First-principles data

WC [P-6m2], interstitial Co / RPBE on r2SCAN geometries (remark: not checked against measurements) / solution energy (against bulk Co): 5.56 eV
clean Mo(110), surface Mo atom (bonded to 2 H and 10 Mo; level with the adsorbate-free surface's top heavy atom; one of 2 alike) beside reacted H2 (split into 2 × H (on Mo)), surface concentration Γ = 0.89 nm⁻² / r2SCAN ΔSCF on r2SCAN+rVV10 geometries (remark: other products may be lower) / core-level Mo 3d5/2 binding energy (from the Fermi level, calibrated to one measured line): 227.83 eV / core-level Mo 3d5/2 binding-energy shift (relative to the substrate's own line): -0.06 eV / initial-state part of the Mo 3d5/2 shift (relative to the substrate's own line): 0.07 eV / final-state (screening) part of the Mo 3d5/2 shift (relative to the substrate's own line): -0.13 eV
Ga2O3 with an amorphous structure, O atom (bonded to 4 Ga at 1.90 to 2.30 Å), pristine structure from quench run 3 / LAK on r2SCAN geometries (remark: such values missed their lab check; a learned potential made the glass) / quadrupole coupling C_Q of ¹⁷O: 3.70 MHz
gas-phase dissociation SiCl2(OMe)⁺ → SiCl(OMe)⁺ + Cl / ωB97M-V//ωB97X-D3(BJ) (remark: not checked against measurements) / dissociation energy at 0 K: 4.57 eV
gas-phase reaction TaCl4(NEt2) → TaCl3(NEt2) + Cl / a collision-limit estimate on ωB97M(2)//PBE0-D3(BJ) (remark: not checked against measurements) / log10 of an upper bound on the high-pressure rate constant in s⁻¹ (200 °C): -23.0 / log10 of an upper bound on the high-pressure rate constant in s⁻¹ (300 °C): -16.0 / log10 of an upper bound on the high-pressure rate constant in s⁻¹ (400 °C): -11.0
bare TiN(100) versus amorphous SiO2 with 4.1 OH per nm², initial uptake of MoCl5 after the inhibitor butyl(dimethylamino)dimethylsilane (100 Pa; a full layer wherever it stays), precursor at 10 Pa / transition-state theory on optB88-vdW//r2SCAN+rVV10 (no better than guessing on published processes) (remark: r2SCAN+rVV10 missed its lab check on sticking probabilities; first steps on ideal surfaces, not a film's selectivity; one patch of a glass that a learned potential made; the slab has a lower form; this approach missed its lab check on selectivity; uptake on SiO2 is rough; uptake on TiN(100) may be too high) / log10 of the uptake rate on TiN(100) over that on SiO2 (250 °C): 8.8 / log10 of the uptake rate on TiN(100) over that on SiO2 (400 °C): 7.8
free-standing HfO2 slab (parent phase: antipolar orthorhombic Pbca, orientation: (010), cation layers: 4), indexing cell: 10.0 × 5.2 × 5.0 Å, adsorbates: none / HSE06 on r2SCAN+rVV10 geometries (remark: not checked against measurements; it may have no barrier to the lower form; only metastable; the k-mesh can miss a band edge) / electron affinity (from the bulk band edge, mean of both faces): 3.95 eV
gaseous HfCl4(py), name: tetrachloro(pyridine)hafnium / ωB97M-V without VV10//ωB97X-D3(BJ) (remark: not checked against measurements) / mean static electronic polarizability: 23.6 Å³
H-terminated GaN(000-1) apart from the reaction site, reaction CH3* → CH3(g) (desorption of a radical) at a surface N atom, fractional H surface coverage 0.75, N-H at a neighbouring site, slab supercell with 1.05 nm² surface area per side / r2SCAN+rVV10 / length of the N-C bond before it breaks: 1.48 Å
W(CO)6-adsorbed hydroxylated anatase TiO2 (001) surface, 4.7 terminal OH groups/nm², non-dissociative adsorption, θ = 0.78 nm⁻² / RPBE-D3//r2SCAN+rVV10 (remark: not checked against measurements; the real surface's reconstruction is left out) / adsorption energy (negative if bound): -0.58 eV
copper [Fm-3m], bound vacancy–phosphorus pair, vacancies in thermal equilibrium, PH3 and H2 partial pressures of 1 bar each, neglecting compound formation / r2SCAN+rVV10 on rescaled r2SCAN geometries (remark: not checked against measurements; beyond the dilute limit, so only a formal value) / log10 of the solubility in P atoms per host atom (100 °C): 4.0 / log10 of the solubility in P atoms per host atom (400 °C): 2.9 / log10 of the solubility in P atoms per host atom (800 °C): 2.5
bare α-Al2O3(0001), C atom (in CH3Ga; bonded to 3 H and Ga) of reacted GaMe3 (split into CH3Ga (on O) and 2 × CH3 (on Al)), coverage 0.73 per nm² / r2SCAN ΔSCF on r2SCAN+rVV10 geometries (remark: not checked against measurements; other products may be lower) / core-level C 1s binding-energy shift (relative to C bonded to 3 H and Ga in gaseous GaMe3): -0.47 eV / initial-state part of the C 1s shift (relative to C bonded to 3 H and Ga in gaseous GaMe3): 0.50 eV / final-state (screening) part of the C 1s shift (relative to C bonded to 3 H and Ga in gaseous GaMe3): -0.97 eV
nickel monosilicide [Pnma], F hopping between interstitial positions, migration through the Si site with F kicking out its occupant, in the [010] direction of maximum diffusivity, 1 bar F2 atmosphere, extrapolated from infinite dilution without compound formation / r2SCAN+rVV10 + harmonic transition-state theory on rescaled r2SCAN geometries and vibrations (remark: not checked against measurements) / log10 of the permeability in atoms/(m s) (100 °C): 1.7 / log10 of the permeability in atoms/(m s) (400 °C): 9.0 / log10 of the permeability in atoms/(m s) (800 °C): 12.5
reaction Ti(CH3CH(CH3)O)2(NH2)* → Ti(CH3CH(CH3)O)(NH2)* + CH3CH(CH3)O* on N/Ti-terminated TiN(100) / rev-vdW-DF2 / Ti-O distance in the transition state (breaking bond): 3.18 Å / magnitude of the transition state's imaginary frequency (rigid slab): 81 cm-1 / net Bader charge on the adsorbate in the transition state: -0.62 e / zero-point correction to the forward barrier: -0.04 eV
the aqueous cleavage of the Si-N bond of SiF3-N(SiH3)2 (a cluster model of silicon nitride) by acid hydrolysis with H3O⁺, 3 further explicit waters, etchant at 1 mol/L, an alternative to the lowest path found, associative path / PBE0-D3(BJ)/SMD//B3LYP-D4 (remark: this method missed its lab check; ωB97M-V's Si-N barriers are far below those from measured etch rates) / Gibbs energy barrier at 25 °C (largest rise from the reactants or any minimum reached first): 68.7 kJ/mol
MoH2Cp2 adsorbed on Si-terminated Mo3Si(110) / rev-vdW-DF2 (remark: this method missed its lab check) / adsorption energy (negative if bound): -1.43 eV / formation energy (against Mo(s), CH4(g) and H2(g)): 10.36 eV
a-InGaZnO4 (cooling rate 270 K/ps), O atom (bonded to 3 In; 3.74 Å from the defect) at an O vacancy holding one H (charge -1; as H on metal; the missing O was bonded to 2 In and 1 Ga; nearest metals Zn at 1.5 Å, In at 1.9 Å, Zn at 2.1 Å, Zn at 2.6 Å and Ga at 3.0 Å) / LAK on r2SCAN geometries (remark: such values missed their lab check; a learned potential made the glass; metals trap two of the electrons, and in HSE06 such forms are almost never as stable as charge +1; includes a lasting rearrangement of the glass) / quadrupole coupling C_Q of ¹⁷O: 4.58 MHz
isolated Ni⁰–Cu⁰ atom pair, zero of energy at infinitely separated atoms, lowest electronic state obtained / scalar-relativistic PBE0 (remark: not checked against measurements) / interaction energy (1.2 Å apart): 30.39 eV / interaction energy (1.3 Å apart): 18.12 eV / interaction energy (1.4 Å apart): 10.52 eV / interaction energy (1.5 Å apart): 5.789 eV / interaction energy (1.6 Å apart): 2.811 eV / interaction energy (1.8 Å apart): -0.265 eV
a-Ta2O5 with a surface OH coverage of 4.7 per nm², reaction [C6H5N]H* + Ru(EtCp)2 → [C6H5N]Ru(EtCp)* + EtCpH (Ru(EtCp)2 = bis(ethylcyclopentadienyl)ruthenium) at a full inhibitor layer of aniline (bound by aniline + OH* → C6H6N* + H2O; 3.9 per nm²), slab cell with a surface area of 1.27 nm² / ωB97M-V//r2SCAN+rVV10 (remark: not checked against measurements; one patch of a glass that a learned potential made; the separated products may be too high; the slab has a lower form) / reaction energy (from the separated reactants to the separated products): 2.33 eV
the gas-phase dissociative ionization e⁻ + IrCp(N2) → Ir(N2) + Cp⁺ + 2 e⁻ / r2SCAN-D4//ωB97X-D3(BJ) (remark: not checked against measurements) / thermochemical threshold energy at 0 K: 11.77 eV
interstitial H in a non-crystalline In-Ga-Zn mixed oxide (In:Ga:Zn = 1:4:1 by moles of metal), 174-atom supercell, sample 7 / HSE06 (relaxed in HSE06) (remark: a learned potential made the glass; not checked against measurements; the RPA puts such levels lower in energy) / transition level below conduction band (+1/-1, between each charge's most stable site, counting only the hydride at -1): -0.36 eV / transition level below conduction band (+1/-1, between each charge's most stable site): -0.36 eV
Zr2Mg [R-3m], r2SCAN-optimized geometry / LAK + Boltzmann transport with a constant relaxation time (remark: the same calculation in r2SCAN missed its lab check on Hall coefficients for a constant mean free path; the mean Hall coefficient's sign depends on the scattering that is assumed; so anisotropic that a polycrystal's value can lie far from the mean) / ordinary weak-field Hall coefficient at 295 K (negative if electron-like) (field along a): -6.83 ×10⁻¹⁰ m³/C / ordinary weak-field Hall coefficient at 295 K (negative if electron-like) (field along c): -5.12 ×10⁻¹⁰ m³/C / ordinary weak-field Hall coefficient at 295 K (negative if electron-like) (averaged over directions): -6.26 ×10⁻¹⁰ m³/C
perovskite-type KTaO3, (001) film coherently strained by -3% in plane, P4mm, pseudocubic frame with a ≤ b, monodomain at 0 K and fixed strain / r2SCAN+rVV10 with PBEsol's Born charges and ε∞ (remark: this method missed its lab check; functionals give different space groups; the soft mode is very sensitive to the pseudopotentials) / permittivity between fields of ±1 MV/cm (normal to the film): 16.4 / polarization induced by 1 MV/cm (normal to the film, in the stiffer sense): 1.33 μC/cm² / energy density stored at 1 MV/cm (normal to the film, in the stiffer sense): 0.65 J/cm³
ditantalum nitride [P-31m], Ag solute, rich limits from the elemental reference phases or the onset of spontaneous vacancy formation, neglecting secondary compound phases / RPBE on r2SCAN geometries (remark: the same calculation in r2SCAN missed its lab check) / equilibrium activation energy of diffusion by Ta vacancies, from its most stable site (Ta-rich): 5.67 eV / equilibrium activation energy of diffusion by Ta vacancies, from its most stable site (N-rich): 4.49 eV
4H-silicon carbide, Au-on-Si substitution (AuSi), Si(h) site, total magnetization 2 μ_B (q = -1) and 1 μ_B (q = -2) / r²SCAN (remark: such barriers missed their lab check, and real ones can be far lower) / Marcus capture barrier (electron capture at charge -1): 0.29 eV
β-Ga2O3 (C2/m) with substitutional Br_O at a concentration of 3.2×10²¹ cm⁻³ (5.56% of O sites), periodic array of neutral dopants, site beside 3 Ga (1 of them tetrahedral), at the undoped r2SCAN lattice, no spin-orbit coupling / r²SCAN (remark: the same calculation in HSE06 missed its lab check; forms that distort the whole host were lower) / Fermi level above the valence band edge: 4.436 eV / rise of the absorption edge: 1.485 eV / optical effective mass of the electrons: 0.656 m_e / unscreened plasma energy: 2.58 eV
amorphous In-Ga-Zn oxide (In:Ga:Zn = 3:1:2), O atom (bonded to 2 In and 1 Ga; 3.79 Å from the defect) at interstitial H (charge +1; as a hydroxyl; nearest metals Ga at 2.7 Å, In at 2.8 Å, In at 2.8 Å, In at 2.8 Å and Zn at 2.9 Å) / LAK on r2SCAN geometries (remark: such values missed their lab check; a learned potential made the glass; includes a lasting rearrangement of the glass) / quadrupole coupling C_Q of ¹⁷O: 4.02 MHz
amorphous In-Zn-O with In:Zn = 1:1, Zn atom (neighbours O at 2.01, 2.01, 2.03 and 2.05 Å; H at 1.78 Å; nearest metal Zn at 2.72 Å; 1.78 Å from the defect) at interstitial H (charge -1; as H on metal; nearest metals Zn at 1.8 Å, In at 1.9 Å, Zn at 2.0 Å, Zn at 3.0 Å and In at 3.1 Å) / LAK on r2SCAN geometries (remark: such values missed their lab check; a learned potential made the glass; it may ionize in a larger cell; usually not the lowest form at this charge) / quadrupole coupling C_Q of ⁶⁷Zn: 16.4 MHz / field-gradient asymmetry η: 0.23
the aqueous equilibrium [Fe(H2O)6]³⁺ + C4H4NO2⁻ ⇌ [Fe(C4H5NO2)(OH)(H2O)4]²⁺ + H2O, ligand, in any protonation state: succinimidate / ωB97M-V/SMD//B3LYP-D4 with 12 explicit outer waters (remark: this method missed its lab check; the method's mean absolute error on like measurements is 1.8 log units; a structure keeps a stray imaginary mode) / log10 of the binding constant at 25 °C: 6.2 / standard Gibbs energy of reaction at 25 °C: -35.5 kJ/mol
EtCp/Ir(211), lateral cell area: 1.09 nm² / r2SCAN+rVV10//rev-vdW-DF2 (remark: not checked against measurements) / mean formation energy per adsorbate (0.9 per nm², against CH4(g) and H2(g)): 4.59 eV / mean formation energy per adsorbate (1.8 per nm², against CH4(g) and H2(g)): 4.73 eV / mean formation energy per adsorbate (2.7 per nm², against CH4(g) and H2(g)): 5.02 eV
aluminum arsenide, Sn-on-As substitution (SnAs) / DD-RSH-CAM (remark: this method missed its lab check) / lowest stable charge: -1 e
wurtzite GaN alloyed with Ca and Nb at 4.17% and 2.08% of the cation sites, respectively, relaxed lattice parameters and positions (zero stress), one Ga45Ca2NbN48 SQS, no configurational averaging / r2SCAN+rVV10 (remark: this method missed its lab check) / optical permittivity perpendicular to c: 5.55 / optical permittivity along c: 5.72